First-principles data

TiNb₂C₃ (space group No. 139) by isotropic Eliashberg theory in r2SCAN => Tc (iso. Eliashberg, r2SCAN) 8.0 K